{"formula": "reaction cyclo[CH(SiH2)CHCHCHCH]* → (Cp)* + SiH2* on Ni/Si-terminated NiSi(010) (axes b < a < c)", "xc": "optB88-vdW//rev-vdW-DF2", "remark": "not checked against measurements", "energy of reaction with all species adsorbed separately [eV]": -0.26}
{"formula": "CH2NH2 adsorbed on Ni(111)", "xc": "RPBE//rev-vdW-DF2", "remark": "the same calculation in rev-vdW-DF2 missed its lab check", "E_form (ref. CH4(g), NH3(g), H2(g)) [eV]": 1.46}
{"formula": "thermal ALD of Ru on Ru(0001) from Ru(tmm)(CO)3, then chd", "case": "doses: 10 Pa for 2 s then 100 Pa for 10 s, with 5 s purges, chd: 1,3-cyclohexadiene, tmm: trimethylenemethane", "xc": "a mean-field microkinetic model on optB88-vdW//rev-vdW-DF2 (worse than guessing on published processes)", "remark": "this model missed its lab check; the model has no sink for the precursor's carbon, so any that stays limits growth; no growth of Ru, with solid C favoured; that may be false, as this functional puts deposition too far uphill; not yet steady", "net Ru deposition per ALD cycle at 100 °C [atoms/nm²]": 0.00}
{"formula": "Si0.5Ge0.5(100) surface with OH on the Si atom and H on the Ge atom of every dimer, on alternating sides of the dimer row", "case": "etch step (*Ge)(*GeH)(*Si)Si(OH) + HF(g) → (*Ge)(*GeH)SiF(OH) + *SiH (HF breaking the Si-Si back bond), silicon atom with starting bonds of 1.66 Å to oxygen, 2.36 Å to silicon and 2.40 and 2.47 Å to germanium, losing the 2.36 Å bond, 1.22 nm² simulation cell", "xc": "HSE06-D3(BJ)//r2SCAN+rVV10", "remark": "r2SCAN+rVV10 missed its lab check on barriers; one random arrangement of the alloy", "E_act (adsorbed reactants → TS) [eV]": 1.93, "transition-state energy relative to the separated reactants [eV]": 1.27, "E_a,rev [eV]": 2.09}
{"formula": "gaseous CrO3", "case": "name: chromium trioxide", "xc": "ωB97M-V//ωB97X-D3(BJ)", "remark": "unsure, as CCSD(T) disagrees; the double hybrid and the other functionals disagree", "IE_ad [eV]": 11.43}
{"formula": "monoclinic indium gallium zinc oxide", "sg": "P2/m", "case": "nearest-neighbor Zn_Ga–Si_Ga pair, Ga and Zn ordered in rows, charge +1, spin 1/2, about C1 symmetry, nucleus: In with 6 O at 2.16 to 2.23 Å, 4.63 Å from the atom with the most spin", "xc": "PBEsol on HSE06 geometries", "remark": "the isotropic part lacks core polarization", "indium-115 isotropic HFC constant [MHz]": -24.9, "¹¹⁵In dipolar hyperfine coupling T (A∥ = A_iso + 2T) [MHz]": 0.59}
{"formula": "the gas-phase dissociation Ga(SiCl3)Cl2⁺ → GaCl2⁺ + SiCl3", "xc": "ωB97M-V//ωB97X-D3(BJ)", "remark": "not checked against measurements", "dissociation energy at 0 K [eV]": 1.21}
{"formula": "cubic iridium", "sg": "Fm-3m", "case": "I at a vacancy trap site, I adjacent to 12 Ir", "xc": "r2SCAN+rVV10 on rescaled r2SCAN geometries", "remark": "not checked against measurements; the small cell strains the interstitial, raising its energy", "interstitial I–vacancy binding energy without zero-point correction (positive = attractive) [eV]": 9.91, "vacancy trap binding energy for the iodine interstitial (attraction positive, r2SCAN ZPVE included) [eV]": 9.94}
{"formula": "HCl-mediated Nb–O bond scission in the Nb2O5 model cluster NbO(OH)2-ONbO(OH)2 in water", "case": "3 extra explicit H2O, [preassociated etchant] = 1 M, via initial coordination of the entering group to the metal", "xc": "PBE0-D3(BJ)/SMD//B3LYP-D4", "remark": "this method missed its lab check; includes the metal's uptake of water; the metal may hold too few waters; forms with a further bridge, which can be much lower, were left out", "ΔG_RC relative to isolated reactants (T = 25 °C) [kJ/mol]": -19.9, "Gibbs free energy of the first transition state (Nb-Cl bond formation) relative to the separated reactants at 25 °C [kJ/mol]": -5.1, "G_rel of the 1st intermediate (intact bond, new metal-bound group other than H2O, T = 25 °C, referenced to separated reactants) [kJ/mol]": -27.7, "ΔG(TS2, 2 H transfers) vs. separated reactants at 25 °C [kJ/mol]": 15.8, "Gibbs free energy change at 25 °C from the separated reactants to the second intermediate, with the bond intact and a new non-water ligand on the metal center [kJ/mol]": -7.8, "Gibbs energy ΔG of the Nb–O bond-breaking transition state TS3 at 25 °C referenced to infinitely separated reactants [kJ/mol]": 12.5}
{"formula": "Si-terminated ZrSi2(021) surface with one Si atom at 5.3 Å depth replaced by Ge", "case": "axes c < a < b", "xc": "rev-vdW-DF2", "remark": "this method missed its lab check on pure metals", "substitutional formation energy E_form (Ge supplied by solid germanium, Si removed to solid silicon) [eV]": 0.08}
{"formula": "amorphous mixed oxide of indium, gallium and zinc in the atomic proportions 3:2:1", "case": "O atom (bonded to 3 Ga; 1.75 Å from the defect) at interstitial H (charge +1; as a hydroxyl; nearest metals In at 2.4 Å, In at 2.6 Å, Ga at 2.6 Å, Ga at 2.6 Å and Zn at 2.7 Å)", "xc": "r2SCAN meta-GGA", "remark": "not checked against measurements; a learned potential made the glass; without the cell's charged background, about 0.2 eV higher per unit of positive charge; with the core hole its sign may differ", "initial-state O 1s core-level shift (CLS) from the mean O binding energy in the defect-free film [eV]": 0.65, "initial-state ΔBE(O 1s) vs. the same atom without the defect [eV]": 0.20}
{"formula": "amorphous SiO2 with 4.1 OH per nm²", "case": "reaction O-H* + MoCl5 → O-MoCl4* + HCl at a full inhibitor layer of benzotriazole (bound by benzotriazole + OH* → C6H4N3* + H2O; 2.1 per nm²), 1.45 nm² cell, gas at 10 Pa", "xc": "transition-state theory on HSE06-D3(BJ)//r2SCAN+rVV10", "remark": "not checked against measurements; one patch of a glass that a learned potential made; the slab has a lower form; with estimated vibrations", "log₁₀ of the net reaction rate per surface site (s⁻¹) at 250 °C, side reactions ignored": -0.5, "log₁₀ of the net reaction rate per surface site (s⁻¹) at 400 °C, side reactions ignored": -0.6, "log₁₀ of the net reaction rate per surface site (s⁻¹) at 550 °C, side reactions ignored": -0.6}
{"formula": "gas-phase reaction CH3C(CH3)NH → CH3C(CH3)N + H", "xc": "a collision-limit estimate on PBE0-D3(BJ) with Lindemann falloff", "remark": "not checked against measurements", "log10 of the upper limit to the rate constant in s⁻¹ at 300 °C in 100 Pa of N2": -16.6}
{"formula": "layered hexagonal ZnO (layers constrained to be planar) with 50% of the cations replaced by Mg atoms that fill adjacent basal planes one after another", "case": "Zn24Mg24O48 supercell, cell shape and volume relaxed to zero stress", "xc": "r2SCAN meta-GGA", "remark": "not checked against measurements", "unit-cell parameter a [Å]": 3.464, "c-axis lattice constant [Å]": 4.287}
{"formula": "cubic trimolybdenum silicide", "sg": "Pm-3n", "case": "P_Mo center", "xc": "RPBE", "remark": "not checked against measurements", "formation energy relative to the most stable P site in the extreme Mo-rich limit, where a native defect has zero formation energy [eV]": 2.84, "formation energy relative to the most stable P site in the extreme Si-rich limit, where a native defect has zero formation energy [eV]": 0.00, "formation energy relative to the most stable P site, at the midpoint of the chemical potential range [eV]": 1.11}
{"formula": "gas-phase fragmentation of the rearranged CHClBrI⁺ cation to CHBrI⁺ and atomic chlorine", "xc": "ωB97M-V//ωB97X-D3(BJ)", "remark": "not checked against measurements", "dissociation energy at 0 K [eV]": 1.55}
{"formula": "amorphous Al2O3 with 7.2 OH per nm²", "case": "reaction C2H5O* + H* → EtOH at a full inhibitor layer of ethanol (bound by EtOH + OH* → C2H5O* + H2O; 5.4 per nm²), 1.11 nm² cell", "xc": "transition-state theory on r2SCAN+rVV10", "remark": "this method missed its lab check on layers' densities and losses; one patch of a glass that a learned potential made; the loss may only thin the layer; the slab has a lower form", "log₁₀ of the net reaction rate per surface site (s⁻¹) at 150 °C, side reactions ignored": 7.3, "log₁₀ of the net reaction rate per surface site (s⁻¹) at 250 °C, side reactions ignored": 9.1, "log₁₀ of the net reaction rate per surface site (s⁻¹) at 350 °C, side reactions ignored": 10.3, "log₁₀ of the net reaction rate per surface site (s⁻¹) at 450 °C, side reactions ignored": 11.0}
{"formula": "one Ni atom on free-standing monolayer 1H-MoS2 with O in place of both S atoms of one column", "xc": "HSE06+rVV10 on r2SCAN+rVV10 geometries", "remark": "not checked against measurements; assumes that the spin changes freely", "cross-layer diffusion barrier starting at the landing site [eV]": 3.00}
{"formula": "SiO2 on the polar faces of 4H-SiC", "case": "O atom (bonded to 1 C at 1.45 Å and 1 Si at 1.69 Å with an angle of 118°; 4.1 Å from the defect's centre; 0.5 Å into the amorphous SiO2 from the interface at the C face (000-1) of 4H-SiC) at an O vacancy (charge +2; 1.7 Å into the amorphous SiO2 from the interface at the C face (000-1) of 4H-SiC) in a stack", "xc": "HSE06 ΔSCF", "remark": "atoms' shifts narrowly missed their lab check; one small model of the interface", "O 1s chemical shift from the average binding energy in the bulk-like region of the amorphous SiO2 in the absence of the defect [eV]": 0.41}
{"formula": "amorphous mixed oxide of indium, gallium and zinc in the atomic proportions 3:1:2", "case": "O atom (neighbours Ga at 1.87 Å (which has 5 O), Zn at 1.97 Å (4 O), In at 2.07 Å (6 O), Zn at 2.32 Å (4 O); 3.83 Å from the defect) at interstitial H (charge -1; as H on metal; nearest metals Zn at 1.7 Å, Zn at 1.7 Å, In at 3.0 Å, In at 3.2 Å and Ga at 3.3 Å)", "xc": "r2SCAN meta-GGA", "remark": "not checked against measurements; a learned potential made the glass; the structure isn't a minimum in HSE06; usually not the lowest form at this charge; includes a lasting rearrangement of the glass; without the cell's charged background, about 0.2 eV higher per unit of positive charge; with the core hole its sign may differ", "initial-state O 1s core-level shift (CLS) from the mean O binding energy in the defect-free film [eV]": 0.02, "initial-state ΔBE(O 1s) vs. the same atom without the defect [eV]": -0.55}
{"formula": "bare Si(001)-2×1", "case": "band of the wag of H bonded to Ge and Si (mixed with the torsion of GeH2 bonded to Ge; one mode per cell) at the reacting site after the step Ge2H6(g) → Ge2H5* + H* (at neighbouring atoms of two dimers in one row (bare Si and bare Si)), slab model with a cell area of 2.4 nm²", "xc": "r2SCAN+rVV10", "remark": "the product may have lower forms", "share of the assigned vibration in the band [%]": 56}
{"formula": "gaseous TaF2Cl2", "case": "name: dichlorodifluorotantalum", "xc": "r2SCAN-D4//ωB97X-D3(BJ)", "remark": "not checked against measurements", "vertical IP [eV]": 8.12, "IE_ad [eV]": 7.26, "VEA [eV]": 0.79, "EA (adiabatic) [eV]": 1.80, "vertical detachment energy of the anion [eV]": 2.56}
{"formula": "free-standing (001) slab of monoclinic (P21/c) Hf0.5Zr0.5O2 with 8 cation layers", "case": "alternating Hf/Zr layers, coverage of 2 H2O per 27 Å² surface cell on each side", "xc": "r2SCAN+rVV10", "remark": "not checked against measurements; sensitive to the arrangement of H", "cation interlayer relaxation Δd_7,8 vs. bulk (counted from the higher-E_vac surface) [%]": 1.0}
{"formula": "aqueous B(OH)2-OSi(OH)3 + H2O reaction (B-O cleavage, borosilicate glass cluster model)", "case": "3 additional explicit water molecules, pure water, associative mechanism", "xc": "PBE0-D3(BJ)/SMD//B3LYP-D4", "remark": "this method missed its lab check", "ΔG_RC relative to isolated reactants (T = 25 °C) [kJ/mol]": 3.1, "Gibbs free energy of the first transition state (B-O bond formation) relative to the separated reactants at 25 °C [kJ/mol]": 39.5, "Gibbs free energy of the first intermediate (adduct) relative to the separated reactants at 25 °C [kJ/mol]": 28.7, "Gibbs free energy of the second transition state (H transfer) relative to the separated reactants at 25 °C [kJ/mol]": 36.5, "Gibbs free energy change from the separated reactants to the second intermediate, an adduct, at 25 °C [kJ/mol]": 34.9, "Gibbs energy of the third activated complex (breaking of the B-O bond and transfer of H) minus that of the separated reactants at 25 °C [kJ/mol]": 47.1}
{"formula": "clean (110) surface of RuAl", "case": "O atom (bonded to 2 Al and 2 Ru of the surface; one of 2 alike) of reacted O2 (split into 2 × O (on Al and Ru)), 1.00 nm⁻² coverage", "xc": "r2SCAN on r2SCAN+rVV10 geometries", "remark": "other products may be lower", "ground-state Bader charge of O [e]": -1.44, "Q_Bader of O (final state, incl. core-hole charge) [e]": -0.93, "core-hole-induced increase in the adsorbate's Bader electron count (overestimates CT)": 0.50}
{"formula": "the gas-phase dissociative electron attachment e⁻ + Ta(NtBu)F → TaF + NtBu⁻", "xc": "r2SCAN-D4//ωB97X-D3(BJ)", "remark": "not checked against measurements", "E_th (thermochemical, 0 K) [eV]": 5.81}
{"formula": "ligand exchange reaction [Co(NH3)3(H2O)3]²⁺ + NH3 → [Co(NH3)4(H2O)2]²⁺ + H2O in water", "xc": "ωB97M-V/SMD//B3LYP-D4 with 12 explicit outer waters", "remark": "this method missed its lab check; the method's mean absolute error on like measurements is 1.8 log units", "log10 of the association constant at 25 °C": 2.5, "ΔG° of reaction at 25 °C [kJ/mol]": -14.3}
{"formula": "O at an interstitial site in amorphous In-Zn oxide (In:Zn = 2:1 at. ratio)", "case": "at a site where it rests at charge 0 as a peroxide ion, with O bonded to Zn at 2.03 Å, In at 2.18 Å, Zn at 2.44 Å, and O bonded to Zn at 2.09 Å, In at 2.28 Å, In at 2.56 Å, Fermi level at the conduction band minimum, against ½O2", "xc": "HISS", "remark": "a learned potential made the glass; not checked against measurements, and a related check on crystals missed; one site in one model", "defect formation energy E^f[X^q] for q = 0 [eV]": 0.58, "defect formation energy E^f[X^q] for q = -2 [eV]": -0.83}
{"formula": "gas-phase reaction Al(NMe2)3 + H2O → Al(NMe2)2(OH) + HNMe2", "xc": "transition-state theory on r2SCAN-D4//PBE0-D3(BJ)", "remark": "not checked against measurements; the saddle lies below the separated products; the reactants first form a complex; the barrier from the reactants' complex may be much higher; at the collision or kT/h limit", "common logarithm of the pseudo-unimolecular rate constant in s⁻¹ at 300 °C with the co-reactant at 100 Pa": 6.9, "common logarithm of the pseudo-unimolecular rate constant in s⁻¹ at 400 °C with the co-reactant at 100 Pa": 6.9}
{"formula": "CrB-type ZrAl", "sg": "Cmcm", "xc": "r2SCAN meta-GGA", "remark": "not checked against measurements", "specific Sharvin conductance, (111) plane [×10¹⁵ S/m²]": 0.698, "average Sharvin conductance per unit area over all plane orientations [×10¹⁵ S/m²]": 0.574}
{"formula": "cubic zirconium(III) nitride", "sg": "Fm-3m", "case": "unsupported (100) film with a thickness of 1.37 nm, made, at 300 K, for charge transport in the [001] direction in a slab of 6 atomic planes", "xc": "RPBE on rescaled r2SCAN geometries", "remark": "not checked against measurements", "ballistic Landauer conductance per width [G₀/nm]": 15.0, "conductance per unit cross-section in the ballistic limit [×10¹⁵ S/m²]": 0.841, "bulk-normalized ballistic conductance per area": 0.816, "σ/σ_bulk in the constant relaxation time approximation with τ = τ_bulk": 0.760}
{"formula": "reaction Ni(acac)2* → Ni(acac)* + acac* on Al/Ni-terminated NiAl(110) precovered with 12.2 Al per nm²", "case": "1.64 nm² cell, acac: acetylacetonate", "xc": "RPBE//rev-vdW-DF2", "remark": "the barrier may be far too high, as the path may not begin at the reactant's lowest pose; the saddle has no imaginary mode on a rigid slab; the saddle is mainly another motion than the bond's breaking; the top lies below the separated reactants or products", "E_TS − E(gas-phase reactant) [eV]": -0.27}